Calculated properties

| Compound | Symmetry | System | Method | Remark | Substitution energy [eV] |
|---|---|---|---|---|---|
| TiSTe | P2/m | I_Te, 1 in 8 | optPBE-vdW | doubtful: it includes the strain energy of another functional's geometry | -0.62 |
| scandium titanium zinc nitride Sc₂TiZnN | P2/m | In_Zn, 1 in 6 | DFT-PBEsol | - | -0.71 |
| beta-GaS | P6₃/mmc | Si_Ga, 1 in 16 | PET-OMat-S+D3(BJ) (machine-learned potential) | - | 0.90 |
| tantalum niobium vanadium carbide Ta₄NbV₃C₈ | Pmm2 | P_C (site 4 of 6), 1 in 16 | SevenNet-l3i5 (machine-learned potential) | - | 0.77 |
| PbMg₄P₂As₂ | P4/mmm | Ge_As (4-fold site), 1 in 8 | r2SCAN+rVV10 | doubtful: it includes the strain energy of another functional's geometry | 0.15 |
| Ta-Pd compound TaPd₂ | Immm | In_Ta, 1 in 9 | DFT-r2SCAN | - | 0.39 |
| W-Ru-Ni compound W₂RuNi | P4/mmm | Cu_Ru, 1 in 8 | DFT-PBEsol | - | 0.85 |
| Ti-V-Ru compound TiVRu | I4mm | W_Ti, 1 in 9 | TM | doubtful: it includes the strain energy of another functional's geometry | 0.76 |
| orthorhombic BaGe₂ | - | Bi_Ge (site 1 of 3), 1 in 32 | SevenNet-l3i5 (machine-learned potential) | - | 0.26 |
| AgY₄SeS₂ | P2/m | Te_S (site 2 of 2), 1 in 8 | r2SCAN+SOC | doubtful: it includes the strain energy of another functional's geometry | 1.73 |
| cadmium phosphide CdP₂ | Pna2₁ | B_P (site 2 of 2), 1 in 16 | DFT-r2SCAN | - | 1.94 |
| CdCu₂SiS₂Te₂ | C2 | Br_Te, 1 in 8 | DFT-PBEsol | - | 0.50 |
| lanthanum lead tin oxide La₂PbSnO₆ | R3 | N_O (3-fold site), 1 in 24 | DFT-PBEsol | - | 4.64 |
| Y-Sc-Ag-Cu compound YScAgCu | P4mm | Li_Cu, 1 in 8 | PET-MAD-S 1.6 (machine-learned potential) | - | 0.66 |
| MgZn5Se4Te2 | P31m | As substituting for Se (site 1 of 2), 1 in 12 | DFT-HSE06 | doubtful: it includes the strain energy of another functional's geometry | 2.65 |
| rutile GeO₂ | - | Mo_Ge, 1 in 16 | DFT-r2SCAN | - | 0.11 |
| H6PNO4 | I-42d | Si substituting for P, 1 in 4 | DFT-HSE06 | doubtful: it includes the strain energy of another functional's geometry | 1.53 |
| γ2-Mn5Al8 | R3m | Ir substituting for Al (next to 9 Al and 3 Mn), 1 in 16 | DFT-PBEsol | - | -2.05 |
| Hf6RuIn2 | P-62m | Zn substituting for In, 1 in 6 | DFT-r2SCAN | - | 0.47 |
| HfNb2Mo | P4/mmm | Cr substituting for Nb, 1 in 16 | DFT-PBEsol | - | 0.60 |
| Cu₂GeS₃ | Imm2 | B_Ge, 1 in 5 | DFT-r2SCAN | - | 0.00 |
| Ga-Al compound Ga₂Al | P4/mmm | Ge_Ga, 1 in 36 | DFT-r2SCAN | - | 0.31 |
| 5H-AlCaSi | P-6m2 | Ge_Si (site 3 of 3), 1 in 20 | DFT-HSE06 | - | -0.25 |
| Ti-Nb-Zn compound Ti₉NbZn₂ | P4/mmm | Mg_Ti (site 2 of 4), 1 in 18 | PET-OMAD-S (machine-learned potential) | - | 0.67 |
| Hf6RhSn2 | P-62m | Sc substituting for Hf (13-fold site), 1 in 18 | BLYP | doubtful: it includes the strain energy of another functional's geometry | -0.41 |
| yttrium scandium indium nitride Y₃Sc₂InN₆ | C2 | Ca_Y (site 1 of 3), 1 in 9 | PET-MAD-S 1.6 (machine-learned potential) | - | 2.06 |
| Ti2MoC3 | Pnma | Hf substituting for Ti (site 1 of 2), 1 in 16 | DFT-PBEsol | - | 0.32 |
| Ti3SiO8 | P2/m | Bi substituting for Si, 1 in 4 | DFT-HSE06 | doubtful: it includes the strain energy of another functional's geometry | 6.46 |
| Y-Cu-Ga compound YCu₆Ga₆ | C2/m | Zn_Ga (site 3 of 3), 1 in 12 | DFT-HSE06 | - | 0.20 |
| BN | F-43m | Ga substituting for B, 1 in 27 | DFT-HSE06 | - | 5.08 |
| calcium magnesium titanium oxide CaMgTi₂O₆ | R3 | Cu_Mg, 1 in 4 | DFT-r2SCAN | - | 5.28 |
| Hg₂Cd₂Se₃Te | P3m1 | P_Se (next to 1 Cd and 3 Hg), 1 in 12 | DFT-HSE06 | - | 1.79 |